DFT results

[MS-B86bl] LaIr2Al2 (P4/nmm, no. 129): calculated band gap = 0.0 eV